## La$_{6}$SbBi$_{5}$(010) slab (space group No. 12), 20.8 Å film
HSE06 results
calculated bandgap energy: 0.0 eV